Simulation summary

Calculations on an O atom (bonded to 1 In and 3 Ga; 2.87 Å from the defect) at an O vacancy with one H 2.4 Å away (charge -1; as H on metal; the missing O was bonded to 1 In and 2 Ga; the metals nearest to the vacant site are Ga at 1.3 Å, In at 1.9 Å, Ga at 2.2 Å, Ga at 3.6 Å and In at 3.6 Å) in amorphous InGaO_x (In/Ga = 1/1) with r²SCAN (remark: not checked against measurements; a learned potential made the glass; metals trap two of the electrons, and in HSE06 such forms are almost never as stable as charge +1; without the cell's charged background, about 0.2 eV higher per unit of positive charge; with the core hole its sign may differ) yield an initial-state O 1s binding-energy shift (relative to its element's mean in the defect-free film) of 0.33 eV and an initial-state O 1s binding-energy shift (relative to the same atom without the defect) of -0.53 eV.
With r²SCAN, we obtain for an O atom (bonded to 1 In and 3 Zn; 2.49 Å from the defect) at interstitial H (charge -1; as a hydroxyl; nearest metals Zn at 2.4 Å, Zn at 2.5 Å, Zn at 2.5 Å, Zn at 2.6 Å and In at 3.0 Å) in amorphous InZnO_x (In/Zn = 2/1) (remark: not checked against measurements; a learned potential made the glass; it may ionize in a larger cell; metals trap two of the electrons, and in HSE06 such forms are almost never as stable as charge +1; without the cell's charged background, about 0.2 eV higher per unit of positive charge; with the core hole its sign may differ) an initial-state O 1s binding-energy shift (relative to its element's mean in the defect-free film) of -0.07 eV and an initial-state O 1s binding-energy shift (relative to the same atom without the defect) of -0.03 eV.
With r²SCAN, we obtain for an O atom (bonded to 3 In and 1 Zn; 3.65 Å from the defect) at interstitial H (charge -1; as H on metal; nearest metals In at 1.8 Å, In at 1.9 Å, In at 2.1 Å, Zn at 3.1 Å and In at 3.4 Å) in amorphous In-Zn oxide (In:Zn = 5:1) (remark: not checked against measurements; a learned potential made the glass; the structure isn't a minimum in HSE06; usually not the lowest form at this charge; without the cell's charged background, about 0.2 eV higher per unit of positive charge; with the core hole its sign may differ) an initial-state O 1s binding-energy shift (relative to its element's mean in the defect-free film) of 0.17 eV and an initial-state O 1s binding-energy shift (relative to the same atom without the defect) of 0.02 eV.
Calculations on an O atom (bonded to 2 Ga and 1 Zn; 3.16 Å from the defect) at interstitial H (charge -1; as H on metal; nearest metals Ga at 1.6 Å, Ga at 2.5 Å, Ga at 2.9 Å, Ga at 3.0 Å and Ga at 3.2 Å) in amorphous GaZnO_x (Ga/Zn = 2/1) with r²SCAN (remark: not checked against measurements; a learned potential made the glass; usually not the lowest form at this charge; without the cell's charged background, about 0.2 eV higher per unit of positive charge; with the core hole its sign may differ) yield an initial-state O 1s binding-energy shift (relative to its element's mean in the defect-free film) of 0.16 eV and an initial-state O 1s binding-energy shift (relative to the same atom without the defect) of -0.05 eV.
Calculations on an O atom (bonded to 2 In, 1 Ga and 1 Zn; to 1 In, 2 Ga and 1 Zn without the defect; 2.05 Å from the defect) at an O vacancy with one H 6.8 Å away (charge +1; as H on metal; the missing O was bonded to 2 In, 1 Ga and 1 Zn; the metals nearest to the vacant site are Zn at 1.9 Å, In at 1.9 Å, Ga at 2.3 Å, In at 2.5 Å and In at 3.4 Å) in a-In–Ga–Zn–O with cation ratio In:Ga:Zn = 3:2:1 with r²SCAN (remark: not checked against measurements; a learned potential made the glass; includes a lasting rearrangement of the glass; without the cell's charged background, about 0.2 eV higher per unit of positive charge; with the core hole its sign may differ) yield an initial-state O 1s binding-energy shift (relative to its element's mean in the defect-free film) of -0.19 eV and an initial-state O 1s binding-energy shift (relative to the same atom without the defect) of -0.17 eV.
Calculations on an O atom (bonded to 1 In and 2 Ga; 2.07 Å from the defect) at an O vacancy (charge +2; the missing O was bonded to 4 Ga; nearest metals Ga at 2.1 Å, Ga at 2.3 Å, Ga at 2.4 Å, Ga at 2.7 Å and Ga at 3.1 Å) in amorphous InGaO_x (In/Ga = 1/5) with r²SCAN (remark: not checked against measurements; a learned potential made the glass; includes a lasting rearrangement of the glass; without the cell's charged background, about 0.2 eV higher per unit of positive charge; with the core hole its sign may differ) yield an initial-state O 1s binding-energy shift (relative to its element's mean in the defect-free film) of 0.45 eV and an initial-state O 1s binding-energy shift (relative to the same atom without the defect) of 0.74 eV.
With r²SCAN, we obtain for an O atom (bonded to 4 In; 3.11 Å from the defect) at an O vacancy holding one H (charge +1; as H on metal; the missing O was bonded to 4 In; nearest metals In at 2.3 Å, In at 2.4 Å, In at 2.5 Å, In at 2.6 Å and In at 3.5 Å) in amorphous In2O3 (remark: not checked against measurements; a learned potential made the glass; without the cell's charged background, about 0.2 eV higher per unit of positive charge; with the core hole its sign may differ) an initial-state O 1s binding-energy shift (relative to its element's mean in the defect-free film) of 0.39 eV and an initial-state O 1s binding-energy shift (relative to the same atom without the defect) of 0.02 eV.
Calculations on an O atom (bonded to 4 Ga; 3.50 Å from the defect) at an O vacancy (charge +2; the missing O was bonded to 3 Ga; nearest metals Ga at 2.4 Å, Ga at 2.5 Å, Ga at 2.7 Å, Ga at 3.1 Å and Ga at 3.7 Å) in amorphous-phase Ga2O3 with r²SCAN (remark: not checked against measurements; a learned potential made the glass; includes a lasting rearrangement of the glass; without the cell's charged background, about 0.2 eV higher per unit of positive charge; with the core hole its sign may differ) yield an initial-state O 1s binding-energy shift (relative to its element's mean in the defect-free film) of 0.71 eV and an initial-state O 1s binding-energy shift (relative to the same atom without the defect) of 0.32 eV.
Calculations on an O atom (bonded to 2 Ga and 1 Zn; 3.76 Å from the defect) at interstitial H (charge +1; as a hydroxyl; nearest metals Zn at 2.4 Å, Ga at 2.4 Å, In at 2.6 Å, In at 2.6 Å and In at 2.7 Å) in amorphous In-Ga-Zn oxide (In:Ga:Zn = 1:2:1) with r²SCAN (remark: not checked against measurements; a learned potential made the glass; without the cell's charged background, about 0.2 eV higher per unit of positive charge; with the core hole its sign may differ) yield an initial-state O 1s binding-energy shift (relative to its element's mean in the defect-free film) of -0.03 eV and an initial-state O 1s binding-energy shift (relative to the same atom without the defect) of 0.04 eV.
With r²SCAN, we obtain for an O atom (bonded to 1 Ga and 4 Zn; to 1 Ga and 3 Zn without the defect; 3.39 Å from the defect) at an O vacancy holding one H (charge -1; as H on metal; the missing O was bonded to 1 Ga and 2 Zn; nearest metals Zn at 1.4 Å, Ga at 1.8 Å, Zn at 2.0 Å, Zn at 3.4 Å and In at 3.6 Å) in a-In–Ga–Zn–O with cation ratio In:Ga:Zn = 1:1:4 (remark: not checked against measurements; a learned potential made the glass; it may ionize in a larger cell; metals trap two of the electrons, and in HSE06 such forms are almost never as stable as charge +1; without the cell's charged background, about 0.2 eV higher per unit of positive charge; with the core hole its sign may differ) an initial-state O 1s binding-energy shift (relative to its element's mean in the defect-free film) of 0.00 eV and an initial-state O 1s binding-energy shift (relative to the same atom without the defect) of -0.23 eV.
With r²SCAN, we obtain for an O atom (bonded to 1 In and 2 Ga; 2.73 Å from the defect) at an O vacancy (charge +2; the missing O was bonded to 3 Ga; nearest metals Ga at 2.2 Å, Ga at 2.6 Å, Ga at 2.6 Å, Ga at 3.1 Å and Ga at 3.2 Å) in amorphous InGaO_x (In/Ga = 1/2) (remark: not checked against measurements; a learned potential made the glass; includes a lasting rearrangement of the glass; without the cell's charged background, about 0.2 eV higher per unit of positive charge; with the core hole its sign may differ) an initial-state O 1s binding-energy shift (relative to its element's mean in the defect-free film) of -0.14 eV and an initial-state O 1s binding-energy shift (relative to the same atom without the defect) of -0.51 eV.
With r²SCAN, we obtain for an O atom (bonded to 1 In and 2 Ga; to 2 In and 2 Ga without the defect; 3.24 Å from the defect) at interstitial H (charge +1; as a hydroxyl; nearest metals Ga at 2.3 Å, In at 2.8 Å, Ga at 3.0 Å, Zn at 3.1 Å and Ga at 3.2 Å) in amorphous In-Ga-Zn oxide (In:Ga:Zn = 1:4:1) (remark: not checked against measurements; a learned potential made the glass; includes a lasting rearrangement of the glass; without the cell's charged background, about 0.2 eV higher per unit of positive charge; with the core hole its sign may differ) an initial-state O 1s binding-energy shift (relative to its element's mean in the defect-free film) of 0.53 eV and an initial-state O 1s binding-energy shift (relative to the same atom without the defect) of -0.10 eV.
Calculations on an O atom (bonded to 2 In, 1 Ga and 1 Zn; 3.13 Å from the defect) at an O vacancy (charge 0; the missing O was bonded to 3 In and 1 Ga; nearest metals In at 1.7 Å, In at 2.3 Å, Ga at 2.5 Å, Ga at 2.8 Å and In at 2.8 Å) in amorphous In-Ga-Zn oxide (In:Ga:Zn = 2:3:1) with r²SCAN (remark: not checked against measurements; a learned potential made the glass; with the core hole its sign may differ) yield an initial-state O 1s binding-energy shift (relative to its element's mean in the defect-free film) of 0.30 eV and an initial-state O 1s binding-energy shift (relative to the same atom without the defect) of 0.14 eV.
Calculations on an O atom (bonded to 2 In and 1 Zn; 3.55 Å from the defect) at an O vacancy (charge 0; the missing O was bonded to 2 In and 2 Zn; nearest metals Zn at 1.7 Å, In at 1.8 Å, In at 2.1 Å, Zn at 2.3 Å and Zn at 3.0 Å) in amorphous InZnO_x (In/Zn = 1/1) with r²SCAN (remark: not checked against measurements; a learned potential made the glass; with the core hole its sign may differ) yield an initial-state O 1s binding-energy shift (relative to its element's mean in the defect-free film) of -0.39 eV and an initial-state O 1s binding-energy shift (relative to the same atom without the defect) of -0.05 eV.
Calculations on an O atom (bonded to 4 In; 2.99 Å from the defect) at an O vacancy holding one H (charge -1; as H on metal; the missing O was bonded to 2 In and 2 Zn; nearest metals Zn at 2.0 Å, In at 2.0 Å, Zn at 2.2 Å, In at 2.4 Å and Zn at 3.1 Å) in a-In–Ga–Zn–O with cation ratio In:Ga:Zn = 5:1:6 with r²SCAN (remark: not checked against measurements; a learned potential made the glass; it may ionize in a larger cell; metals trap two of the electrons, and in HSE06 such forms are almost never as stable as charge +1; without the cell's charged background, about 0.2 eV higher per unit of positive charge; with the core hole its sign may differ) yield an initial-state O 1s binding-energy shift (relative to its element's mean in the defect-free film) of 0.13 eV and an initial-state O 1s binding-energy shift (relative to the same atom without the defect) of -0.03 eV.
With r²SCAN, we obtain for an O atom (bonded to 2 In and 2 Zn; 3.31 Å from the defect) at interstitial H (charge -1; as a hydroxyl; nearest metals In at 2.5 Å, Zn at 2.5 Å, Zn at 2.6 Å, Zn at 2.6 Å and Zn at 2.7 Å) in amorphous InZnO_x (In/Zn = 1/3) (remark: not checked against measurements; a learned potential made the glass; it may ionize in a larger cell; metals trap two of the electrons, and in HSE06 such forms are almost never as stable as charge +1; includes a lasting rearrangement of the glass; without the cell's charged background, about 0.2 eV higher per unit of positive charge; with the core hole its sign may differ) an initial-state O 1s binding-energy shift (relative to its element's mean in the defect-free film) of -0.06 eV and an initial-state O 1s binding-energy shift (relative to the same atom without the defect) of -0.06 eV.
Calculations on an O atom (bonded to 2 In and 1 Zn; 3.02 Å from the defect) at an O vacancy (charge +2; the missing O was bonded to 2 In and 2 Zn; nearest metals Zn at 2.2 Å, In at 2.5 Å, In at 2.6 Å, Zn at 2.7 Å and Zn at 3.1 Å) in amorphous In-Zn oxide (In:Zn = 1:2) with r²SCAN (remark: not checked against measurements; a learned potential made the glass; without the cell's charged background, about 0.2 eV higher per unit of positive charge; with the core hole its sign may differ) yield an initial-state O 1s binding-energy shift (relative to its element's mean in the defect-free film) of 0.23 eV and an initial-state O 1s binding-energy shift (relative to the same atom without the defect) of 0.15 eV.
Calculations on an O atom (bonded to 2 Ga and 1 Zn; 2.87 Å from the defect) at an O vacancy with one H 2.6 Å away (charge -1; as H on metal; the missing O was bonded to 1 Ga and 3 Zn; the metals nearest to the vacant site are Ga at 1.5 Å, Zn at 1.7 Å, Zn at 1.8 Å, Zn at 3.0 Å and Ga at 3.3 Å) in amorphous In-Ga-Zn oxide (In:Ga:Zn = 1:3:2) with r²SCAN (remark: not checked against measurements; a learned potential made the glass; metals trap two of the electrons, and in HSE06 such forms are almost never as stable as charge +1; without the cell's charged background, about 0.2 eV higher per unit of positive charge; with the core hole its sign may differ) yield an initial-state O 1s binding-energy shift (relative to its element's mean in the defect-free film) of 0.22 eV and an initial-state O 1s binding-energy shift (relative to the same atom without the defect) of 0.01 eV.
Calculations on an O atom (bonded to 3 In and 1 Ga; to 2 In and 1 Ga without the defect; 2.90 Å from the defect) at an O vacancy holding one H (charge +1; as H on metal; the missing O was bonded to 2 In and 2 Ga; nearest metals Ga at 1.8 Å, Ga at 2.6 Å, In at 2.7 Å, Ga at 3.5 Å and Ga at 3.5 Å) in amorphous InGaO_x (In/Ga = 2/1) with r²SCAN (remark: not checked against measurements; a learned potential made the glass; includes a lasting rearrangement of the glass; without the cell's charged background, about 0.2 eV higher per unit of positive charge; with the core hole its sign may differ) yield an initial-state O 1s binding-energy shift (relative to its element's mean in the defect-free film) of 0.46 eV and an initial-state O 1s binding-energy shift (relative to the same atom without the defect) of 0.02 eV.
Calculations on an O atom (bonded to 1 Ga and 3 Zn; 3.78 Å from the defect) at interstitial H (charge +1; as a hydroxyl; nearest metals Zn at 2.4 Å, Zn at 2.6 Å, Zn at 3.1 Å, Ga at 3.1 Å and Zn at 3.1 Å) in amorphous GaZnO_x (Ga/Zn = 1/5) with r²SCAN (remark: not checked against measurements; a learned potential made the glass; without the cell's charged background, about 0.2 eV higher per unit of positive charge; with the core hole its sign may differ) yield an initial-state O 1s binding-energy shift (relative to its element's mean in the defect-free film) of 0.54 eV and an initial-state O 1s binding-energy shift (relative to the same atom without the defect) of 0.13 eV.
With r²SCAN, we obtain for an O atom (bonded to 4 In; 3.72 Å from the defect) at interstitial H (charge -1; as a hydroxyl; nearest metals In at 2.4 Å, In at 2.7 Å, In at 2.8 Å, Ga at 2.9 Å and In at 3.4 Å) in a-In–Ga–Zn–O with cation ratio In:Ga:Zn = 10:1:1 (remark: not checked against measurements; a learned potential made the glass; the structure isn't a minimum in HSE06; it may ionize in a larger cell; metals trap two of the electrons, and in HSE06 such forms are almost never as stable as charge +1; includes a lasting rearrangement of the glass; without the cell's charged background, about 0.2 eV higher per unit of positive charge; with the core hole its sign may differ) an initial-state O 1s binding-energy shift (relative to its element's mean in the defect-free film) of 0.37 eV and an initial-state O 1s binding-energy shift (relative to the same atom without the defect) of 0.03 eV.
Calculations on an O atom (neighbours Zn at 1.91 Å (which has 4 O), Ga at 1.91 Å (4 O), Zn at 1.96 Å (4 O), In at 2.26 Å (6 O); 2.78 Å from the defect) at an O vacancy (charge 0; the missing O was bonded to 2 In and 1 Zn; nearest metals In at 2.0 Å, Zn at 2.3 Å, In at 2.6 Å, Zn at 2.6 Å and In at 3.0 Å) in amorphous In-Ga-Zn oxide (In:Ga:Zn = 2:1:3) with r²SCAN (remark: not checked against measurements; a learned potential made the glass; it may ionize in a larger cell; with the core hole its sign may differ) yield an initial-state O 1s binding-energy shift (relative to its element's mean in the defect-free film) of 0.55 eV and an initial-state O 1s binding-energy shift (relative to the same atom without the defect) of 0.34 eV.
Calculations on an O atom (bonded to 4 In; to 4 In and 1 Zn without the defect; 3.47 Å from the defect) at an O vacancy holding two H (charge 0; as two H on metals; the missing O was bonded to 2 In and 2 Zn; nearest metals In at 2.1 Å, Zn at 2.3 Å, In at 2.4 Å, Zn at 2.6 Å and Zn at 3.7 Å) in a-In–Ga–Zn–O with cation ratio In:Ga:Zn = 5:1:3 with r²SCAN (remark: not checked against measurements; a learned potential made the glass; with the core hole its sign may differ) yield an initial-state O 1s binding-energy shift (relative to its element's mean in the defect-free film) of -0.16 eV and an initial-state O 1s binding-energy shift (relative to the same atom without the defect) of -0.52 eV.
With r²SCAN, we obtain for an O atom (bonded to 3 Ga; to 1 In and 2 Ga without the defect; 3.75 Å from the defect) at interstitial H (charge -1; as a hydroxyl; nearest metals Ga at 2.3 Å, Zn at 2.4 Å, In at 2.9 Å, Zn at 3.1 Å and In at 3.3 Å) in a-In–Ga–Zn–O with cation ratio In:Ga:Zn = 2:1:2 (remark: not checked against measurements; a learned potential made the glass; the structure isn't a minimum in HSE06; metals trap two of the electrons, and in HSE06 such forms are almost never as stable as charge +1; includes a lasting rearrangement of the glass; without the cell's charged background, about 0.2 eV higher per unit of positive charge; with the core hole its sign may differ) an initial-state O 1s binding-energy shift (relative to its element's mean in the defect-free film) of 0.35 eV and an initial-state O 1s binding-energy shift (relative to the same atom without the defect) of 0.06 eV.
With r²SCAN, we obtain for an O atom (bonded to 1 In and 3 Zn; 3.89 Å from the defect) at interstitial H (charge -1; as a hydroxyl; nearest metals Zn at 2.5 Å, Zn at 2.6 Å, Zn at 2.6 Å, Zn at 2.7 Å and In at 2.7 Å) in amorphous InZnO_x (In/Zn = 1/5) (remark: not checked against measurements; a learned potential made the glass; it may ionize in a larger cell; metals trap two of the electrons, and in HSE06 such forms are almost never as stable as charge +1; includes a lasting rearrangement of the glass; without the cell's charged background, about 0.2 eV higher per unit of positive charge; with the core hole its sign may differ) an initial-state O 1s binding-energy shift (relative to its element's mean in the defect-free film) of 0.40 eV and an initial-state O 1s binding-energy shift (relative to the same atom without the defect) of 0.13 eV.
With r²SCAN, we obtain for an O atom (bonded to 3 In and 1 Ga; 3.21 Å from the defect) at an O vacancy (charge 0; the missing O was bonded to 4 In; nearest metals In at 1.8 Å, In at 2.1 Å, In at 2.4 Å, In at 2.6 Å and In at 3.8 Å) in a-In–Ga–Zn–O with cation ratio In:Ga:Zn = 3:1:1 (remark: not checked against measurements; a learned potential made the glass; with the core hole its sign may differ) an initial-state O 1s binding-energy shift (relative to its element's mean in the defect-free film) of -0.06 eV and an initial-state O 1s binding-energy shift (relative to the same atom without the defect) of -0.13 eV.
With r²SCAN, we obtain for an O atom (bonded to 1 In, 1 Ga and 1 Zn; 1.72 Å from the defect) at an O vacancy holding two H (charge +2; as one H on metal and a hydroxyl; the missing O was bonded to 1 In and 2 Zn; nearest metals Zn at 1.9 Å, Zn at 2.0 Å, In at 2.1 Å, In at 3.3 Å and Ga at 3.4 Å) in amorphous In-Ga-Zn oxide (In:Ga:Zn = 3:1:2) (remark: not checked against measurements; a learned potential made the glass; without the cell's charged background, about 0.2 eV higher per unit of positive charge; with the core hole its sign may differ) an initial-state O 1s binding-energy shift (relative to its element's mean in the defect-free film) of 0.22 eV and an initial-state O 1s binding-energy shift (relative to the same atom without the defect) of 0.45 eV.
Calculations on an O atom (bonded to 2 Ga and 1 Zn; 3.70 Å from the defect) at an O vacancy with one H 3.9 Å away (charge -1; as H on metal; the missing O was bonded to 2 Ga and 2 Zn; the metals nearest to the vacant site are Ga at 1.4 Å, Ga at 1.7 Å, Ga at 2.1 Å, Ga at 3.0 Å and Ga at 3.6 Å) in amorphous GaZnO_x (Ga/Zn = 5/1) with r²SCAN (remark: not checked against measurements; a learned potential made the glass; metals trap two of the electrons; without the cell's charged background, about 0.2 eV higher per unit of positive charge; with the core hole its sign may differ) yield an initial-state O 1s binding-energy shift (relative to its element's mean in the defect-free film) of -0.38 eV and an initial-state O 1s binding-energy shift (relative to the same atom without the defect) of 0.09 eV.
With r²SCAN, we obtain for an O atom (bonded to 2 In and 2 Zn; 3.51 Å from the defect) at interstitial H (charge -1; as a hydroxyl; nearest metals Zn at 2.5 Å, Zn at 2.6 Å, In at 2.7 Å, In at 2.8 Å and In at 3.1 Å) in amorphous In-Ga-Zn oxide (In:Ga:Zn = 1:3:6) (remark: not checked against measurements; a learned potential made the glass; metals trap two of the electrons, and in HSE06 such forms are almost never as stable as charge +1; without the cell's charged background, about 0.2 eV higher per unit of positive charge; with the core hole its sign may differ) an initial-state O 1s binding-energy shift (relative to its element's mean in the defect-free film) of -0.27 eV and an initial-state O 1s binding-energy shift (relative to the same atom without the defect) of -0.01 eV.
Calculations on an O atom (bonded to 3 In and 1 Zn; 3.77 Å from the defect) at interstitial H (charge +1; as a hydroxyl; nearest metals Ga at 2.5 Å, Zn at 2.6 Å, Ga at 2.7 Å, In at 2.7 Å and In at 2.8 Å) in a-In–Ga–Zn–O with cation ratio In:Ga:Zn = 1:1:2 with r²SCAN (remark: not checked against measurements; a learned potential made the glass; includes a lasting rearrangement of the glass; without the cell's charged background, about 0.2 eV higher per unit of positive charge; with the core hole its sign may differ) yield an initial-state O 1s binding-energy shift (relative to its element's mean in the defect-free film) of -0.03 eV and an initial-state O 1s binding-energy shift (relative to the same atom without the defect) of 0.21 eV.
Calculations on an O atom (bonded to 2 Ga and 1 Zn; 2.67 Å from the defect) at an O vacancy (charge +2; the missing O was bonded to 1 Ga and 2 Zn; nearest metals Ga at 2.3 Å, Zn at 2.4 Å, Zn at 2.9 Å, Ga at 2.9 Å and Ga at 3.1 Å) in amorphous GaZnO_x (Ga/Zn = 1/1) with r²SCAN (remark: not checked against measurements; a learned potential made the glass; without the cell's charged background, about 0.2 eV higher per unit of positive charge; with the core hole its sign may differ) yield an initial-state O 1s binding-energy shift (relative to its element's mean in the defect-free film) of 0.51 eV and an initial-state O 1s binding-energy shift (relative to the same atom without the defect) of 0.59 eV.
Calculations on an O atom (bonded to 1 In and 2 Ga; 3.29 Å from the defect) at an O vacancy holding one H (charge +1; as H on metal; the missing O was bonded to 3 In and 1 Ga; nearest metals In at 2.0 Å, In at 2.4 Å, Ga at 2.5 Å, In at 2.6 Å and In at 2.8 Å) in amorphous InGaO_x (In/Ga = 3/1) with r²SCAN (remark: not checked against measurements; a learned potential made the glass; includes a lasting rearrangement of the glass; without the cell's charged background, about 0.2 eV higher per unit of positive charge; with the core hole its sign may differ) yield an initial-state O 1s binding-energy shift (relative to its element's mean in the defect-free film) of -0.07 eV and an initial-state O 1s binding-energy shift (relative to the same atom without the defect) of 0.08 eV.